compound, space group, theory, magnitude of the thermoelectric power α for hole doping of 10¹⁸ cm⁻³ within that model [μV/K], "m*_DOS,h (HSE06 bands) [mₑ]"
AgAl3As2Te2, P-4m2, "PBEsol, with HSE06's band energies", 530, 1.22